[r2SCAN meta-GGA] VN in P-6m2, Cu_i diffusion: Bader atomic charge of copper in the transition-state configuration = 0.42 e, magnetic moment of Cu at the transition state = 0.01 μB, relaxation volume at the saddle point = 17.7 Å3, minimum Cu-N distance at the transition state = 1.77 angstrom, minimum Cu-V distance at the transition state = 1.98 angstrom